DFT results

* Ca2Pt3Cu in R-3m, Li_Cu, substituted fraction x = 1/4: HSE06 hybrid DFT DOS within ~0.4 eV of EF 0.384 states/eV per atom
* ordered W0.75Mo0.25Ge0.5Si1.5 in C2/m, W_Ge⁰, cell size N_atoms = 36: r2SCAN+SOC DOS within ~0.4 eV of EF 0.229 states/eV per atom
* NiCu2In in P4/mmm, Cu_Ni⁰, cell size N_atoms = 32: r2SCAN meta-GGA DOS within ~0.4 eV of EF 0.424 states/eV per atom
* Ni2CuBi4 in P21/m, Au_Cu, substituted fraction x = 1/4: HSE06 hybrid DFT DOS within ~0.4 eV of EF 0.282 states/eV per atom